Computed values

With r2SCAN, we obtain for O at an interstitial site in a-InGaZnO<sub>4</sub> (charge 0, as a peroxide ion, with O bonded to Ga at 1.86 Å, and O bonded to Zn at 2.01 Å, In at 2.15 Å) (remark: a learned potential made the glass) a O-O bond length of 1.477 Å, a highest harmonic wavenumber of the defect's atoms, with the host held of 899 cm-1 and a mean Bader charge of that O of -0.70 e. Calculations on the reaction Ge-O-H* + Hf(NMe2)4 → Ge-O-Hf(NMe2)3* + HNMe2 (next cycle's ligand exchange; following O-H* + GeCl4 → O-GeCl3* + HCl and then O-GeCl3* + H2O → O-GeCl2(OH)* + HCl and then O-GeCl2(OH)* + H2O → O-GeCl(OH)2* + HCl and then O-GeCl(OH)2* + H2O → O-Ge(OH)3* + HCl; the grafted Ge is bonded to one O of the surface) on alpha-cristobalite SiO<sub>2</sub> (101) surface, single silanol coverage 4.9 /nm² (1.63 nm² cell) with HSE06-D3(BJ)//r2SCAN+rVV10 (remark: not checked against measurements) yield an adsorption energy before reaction (negative if bound) of -1.42 eV, a reaction energy (from the separated reactants to the separated products, at the best site found) of -1.49 eV and a reaction energy (from the separated reactants to the adsorbed products, before desorption) of -1.18 eV. With r2SCAN, we obtain for polar orthorhombic (Pca21) HfO2 (clamped to the polar phase's (001) plane at +1% biaxial strain, in its own lowest orientation) (remark: not checked against measurements) an energy relative to the polar Pca21 film of -5.0 meV per formula unit. Calculations on Ru(cyclo[CCHCHCHCH])Cp adsorbed on Ru(0001) with rev-vdW-DF2 yield a shortest bond from adsorbate Ru to surface Ru of 2.57 Å, a shortest bond from adsorbate C to surface Ru of 2.07 Å, a longest Ru-C bond length within the adsorbate of 2.30 Å and a longest C-C bond length within the adsorbate of 1.48 Å.